Simulation summary

Ba2MgAu6Al (R-3m); PBEsol+SOC; density of states within about 0.4 eV of the Fermi level 0.413 states/eV per atom
MnFe2Pt2Ni (P4/mmm), Ag substituting for Fe (site 3 of 3), 1 in 16; r2SCAN (remark: not the ground state); density of states within about 0.4 eV of the Fermi level 0.617 states/eV per atom; spin polarisation near the Fermi level -54.65 %; net spin moment of the cell 91.66 μB; largest spin moment on one atom 3.888 μB
Hf2FeNi6 (C2/m); r2SCAN; density of states within about 0.4 eV of the Fermi level 0.748 states/eV per atom; spin polarisation near the Fermi level -30.23 %; largest spin moment on one atom 2.740 μB
TaWSSe3 (P-6m2), neutral Se vacancy (site 3 of 3), 36-atom cell; OFR2; density of states within about 0.4 eV of the Fermi level 0.432 states/eV per atom
Ir2AuZn3 (Cmmm), neutral Ir vacancy (V_Ir), simulation box of 24 atoms; HSE06; density of states within about 0.4 eV of the Fermi level 0.209 states/eV per atom
TiPtAu (I4mm), neutral Ti-on-Au antisite, 27-atom cell; r2SCAN; density of states within about 0.4 eV of the Fermi level 0.638 states/eV per atom
Ti5Nb3CN7 (Cm), Bi at the Ti position (Bi_Ti) (site 3 of 4), 1 of 10 replaced; HSE06; density of states within about 0.4 eV of the Fermi level 0.293 states/eV per atom
SnPtSe4 (P-3m1), Sb at the Se position (Sb_Se) (site 4 of 4), 1 of 24 replaced; r2SCAN+D3(BJ); density of states within about 0.4 eV of the Fermi level 0.182 states/eV per atom
NiAs-type AlAs, Mn at the Al position (Mn_Al), 1 of 18 replaced; HSE06 (remark: doubtful); density of states within about 0.4 eV of the Fermi level 0.156 states/eV per atom
Mo4C3Si (Pmm2); r2SCAN; density of states within about 0.4 eV of the Fermi level 0.349 states/eV per atom
Hf3Si2 (P4/mbm), Na substituting for Hf (6-fold site), 1 in 18; r2SCAN-L; density of states within about 0.4 eV of the Fermi level 0.616 states/eV per atom
Cu3Au-type Mn3Pt, Sn at the Pt position (Sn_Pt), 12.5% Sn-doped; r2SCAN; density of states within about 0.4 eV of the Fermi level 0.573 states/eV per atom; spin polarisation near the Fermi level -45.00 %; net spin moment of the cell 96.68 μB; largest spin moment on one atom 4.007 μB
MgAu5As (P4/mmm); HISS; density of states within about 0.4 eV of the Fermi level 0.316 states/eV per atom
NiAgAl3 (P3m1), neutral Ag vacancy (V_Ag), simulation box of 45 atoms; r2SCAN+rVV10; density of states within about 0.4 eV of the Fermi level 0.209 states/eV per atom
SrZnGa (Imm2); HSE06; density of states within about 0.4 eV of the Fermi level 0.351 states/eV per atom
Hf2CrIn (P4/mmm), neutral O in an interstitial position (O_i), simulation box of 32 atoms; PBEsol; density of states within about 0.4 eV of the Fermi level 0.699 states/eV per atom